DFT results

## thallium lead yttrium fluoride (TlPbYF6) (P42nm, #102)
r²SCAN results
field gradient Vzz (Tl): -8.52 ×10²¹ V/m²
field gradient's asymmetry (Tl): 0.94
field gradient Vzz (Pb): 8.02 ×10²¹ V/m²
field gradient's asymmetry (Pb): 0.10
field gradient Vzz (Y): -4.21 ×10²¹ V/m²
field gradient's asymmetry (Y): 0.35

## Au2Zn (I4/mmm)
r²SCAN results
field gradient Vzz (Zn): -0.45 ×10²¹ V/m²
field gradient's asymmetry (Zn): 0.00
quadrupole coupling size (Zn): 1.33 MHz
highest NQR line (Zn): 0.399 MHz